Calculated properties

| Compound | Symmetry | System | Theory | Remark | Result |
|---|---|---|---|---|---|
| SnZnCu2Te3Se | Cm, No. 8 | - | mBJ | - | calculated excess of the least direct gap over the band gap in mBJ 0.17 eV |
| BeMgGe2As4 | I-4, No. 82 | - | phonons at Γ and the response to a field (r²SCAN) | - | static permittivity, as AMSET was given it 12.7; polar phonon's effective energy 36 meV |
| Ti3Ca2O8 | C2/m, No. 12 | temperature: 300 | Boltzmann equation in PBEsol | - | mean lattice thermal conductivity at 300 K by the Boltzmann equation in PBEsol 2.96 W/(m K); lattice thermal conductivity in its worst direction at 300 K by the Boltzmann equation in PBEsol 2.58 W/(m K); ratio of the best direction's lattice thermal conductivity to the worst's at 300 K by the Boltzmann equation in PBEsol 1.32; mean width of the phonons, as a share of their frequency, at 300 K by the Boltzmann equation in PBEsol 7.19 %; share of the lattice thermal conductivity that is tunnelling between modes at 300 K by the Boltzmann equation in PBEsol 26.33 % |
| (110)-oriented Al2TeS2 surface | I41md, No. 109 | - | r²SCAN+rVV10 | - | surface energy 0.69 J/m2 |
| Pd2InAl | P4/mmm | (102) surface | DFT (PBEsol) | - | surface energy 1.18 J/m2 |
| Sr4ZnIr3O12 | P-1 | - | r2SCAN meta-GGA | - | depth of absorption at 30.4 nm by TDDFT 12.6 nm; depth of absorption at 58.4 nm by TDDFT 8.8 nm; reflectance at 30.4 nm by TDDFT 2.51 %; reflectance at 58.4 nm by TDDFT 6.2 % |
| (10-11)-oriented GaRuHf surface | P-62m, No. 189 | - | DFT (PBEsol) | - | surface energy 2.31 J/m2 |
| Hg4Te3S | I-42m | - | r2SCAN meta-GGA | - | calculated band gap 0.00 eV |
| IrFe4 | R-3m, No. 166 | - | r²SCAN+rVV10, for the best-conducting or the mean polarisation | above a zero of ε1 at 2.70 eV that is too damped to count | energy of the lowest plasmon for the best-conducting or the mean polarisation 15.96 eV |
| K2GeSe3 | P-1, No. 2 | - | a fit to the RPA's screening (on r²SCAN's bands) | - | inverse range of the screening 1.15 Å⁻¹ |
| Ba2CaCoCr2F14 | C2/c | - | r²SCAN+U | without scattering by spins | lattice thermal conductivity along a at 300 K by the Boltzmann equation in r2SCAN+U 1.08 W/(m K); lattice thermal conductivity along b at 300 K by the Boltzmann equation in r2SCAN+U 1.52 W/(m K); lattice thermal conductivity along c at 300 K by the Boltzmann equation in r2SCAN+U 1.25 W/(m K); lattice thermal conductivity in its best direction at 300 K by the Boltzmann equation in r2SCAN+U 1.52 W/(m K); mean lattice thermal conductivity with one isotope of each element at 300 K by the Boltzmann equation in r2SCAN+U 1.28 W/(m K) |
| (120)-oriented In4CdSb4S surface | I-4, No. 82 | - | r²SCAN+rVV10 | - | surface energy 0.52 J/m2 |
| Er3TlS | Pnma | (102) surface | r2SCAN meta-GGA | - | surface energy 1.08 J/m2 |
| (010)-oriented wurtzite-stannite MgCu2SiSe4 surface | - | - | r²SCAN+rVV10 | - | surface energy 0.34 J/m2 |
| GaTi3C4 | Pm-3m, No. 221 | wavelength: 532, thickness: 10 | PBEsol, from the optical spectrum | - | plasma energy of the free electrons 4.96 eV |
| Ni4H | Pm-3m, No. 221 | - | r2SCAN meta-GGA | - | calculated band gap 0.00 eV |